First-principles data

| Formula | Case | Method | Remark | Hubbard U of the defect level, U_eff, with q = 0 as the middle charge state [eV] | Hubbard U of the defect level, U_eff, with q = -1 as the middle charge state [eV] |
|---|---|---|---|---|---|
| interstitial O near the interface of SiO2 on the polar faces of 4H-SiC (model 3) | 0.7 Å into the amorphous SiO2 from interface 1, the Si face, (0001), of 4H-SiC against SiO2, bonded to 1 C + 1 Si at charge +2, bonded to 2 Si at charge -2 | HSE06 hybrid DFT | one site in one model; a charge may be bound only by the small cell; this method missed its lab check | 3.31 | 0.14 |